Calculated properties

formula  symmetry  case  method  remark  result
ZrO₂:Y (6.25 cat%) in the monoclinic P21/c phase with compensating V_O on 1.56% of sites  -  clamped to the polar phase's (111) plane at +2% biaxial strain, in its own lowest orientation, one quasi-random Zr30Y2O63 cell  r2SCAN+rVV10  not checked against measurements  mean static relative permittivity at constant strain 20.8; out-of-plane static permittivity at fixed strain, long axis about 55° and twofold axis about 55° from the film normal, with the normal inside the obtuse monoclinic angle 21.3; mean optical dielectric constant 4.93; ε_min^S (static, smallest principal value) 18.1; intermediate principal static κ at fixed strain 21.8; largest principal static relative permittivity ε^S 22.3
adsorbed acac layer on Al/Ni-terminated NiAl(110)  -  0.94 nm² cell, acac: acetylacetonate  optB88-vdW//rev-vdW-DF2  not checked against measurements; the surface itself rearranges; at best metastable in rev-vdW-DF2; may be far too high, as forms that rebuild the surface were set aside  average formation energy ΔE_form per adsorbed species at 5.3 adsorbates/nm², with gaseous CH₄, H₂O and H₂ as references 4.88 eV
indium gallium zinc oxide  R3m, No. 160  Mn interstitial (Mnᵢ)  hybrid DFT (HSE06)  a lower state may be missing; less sure for a partly filled d or f shell; the host's gap may be too narrow; the guest may have taken a host atom's site; this method missed its lab check  triple donor level (2+/3+) above E_v 1.57 eV; triple donor level (2+/3+) below E_c 1.46 eV
the gas-phase reaction Rh(acac)(cod) → Rh(cod) + acac  -  acac: acetylacetonate, cod: 1,5-cyclooctadiene  r2SCAN+rVV10//PBE0-D3(BJ)  not checked against measurements  Δ_rH(298 K) 432.7 kJ mol⁻¹